DFT results

* Ag3Zn6Ga2BO12 [I222], +2.25% biaxial strain in the (010) plane, other dimensions held: SOGGA11 strain energy 8.074 meV per atom, ⟨σ∥⟩ (tension positive) 5.200 GPa
* CsZnP [No. 187], uniaxial strain ε = -2.4% along [1-100]: r2SCAN strain energy 4.765 meV per atom, σ (uniaxial, tension positive) -2.259 GPa
* MoPd8 [No. 139], under biaxial strain of +1.5% in the (001) plane, other dimensions fixed: r2SCAN (remark: doubtful) strain energy 8.498 meV per atom
* FeNi9Cu2 [No. 123], uniaxial strain ε = +2.4% along [001]: PET-OMat-S (machine-learned potential) strain energy 2.719 meV per atom, σ (uniaxial, tension positive) 3.392 GPa
* Ga2AlAs3 [I-4m2], -1.2% biaxial strain in the (001) plane: PET-OMat-S (machine-learned potential) strain energy 2.197 meV per atom, ⟨σ∥⟩ (tension positive) -1.272 GPa
* CdHgZn2Te4 [No. 6], (001)-plane biaxial strain: +2.4%: PBEsol strain energy 8.066 meV per atom, ⟨σ∥⟩ (tension positive) 1.770 GPa
* Au5Zn [No. 189], -1.5% strain along the [0001] axis, no transverse cell relaxation: r2SCAN (remark: doubtful) strain energy 2.284 meV per atom
* Y2Cu2In [No. 127], uniaxial strain ε = +2.4% along [110]: PET-MAD-S 1.6 (machine-learned potential) strain energy 2.670 meV per atom, σ (uniaxial, tension positive) 1.719 GPa
* indium nitride [No. 136], under biaxial strain of -1.5% in the (001) plane, other dimensions fixed: PBEsol strain energy 6.671 meV per atom, ⟨σ∥⟩ (tension positive) -4.068 GPa
* PtTi4Al5 [No. 83], uniaxial strain ε = -1.2% along [001]: SevenNet-l3i5 (machine-learned potential) (remark: doubtful: it relaxed to a cell whose proportions differ from the given one's by over 8%) strain energy 0.840 meV per atom, σ (uniaxial, tension positive) -1.425 GPa
* La4SnPbO10 [No. 10], +4.5% strain along the [010] axis, no transverse cell relaxation: PET-OMat-S (machine-learned potential) strain energy 22.80 meV per atom, σ (uniaxial, tension positive) 10.98 GPa
* tetragonal scheelite bismuth vanadate, -3% strain along the [001] axis, no transverse cell relaxation: PET-OMAD-S (machine-learned potential) strain energy 6.677 meV per atom, σ (uniaxial, tension positive) -5.821 GPa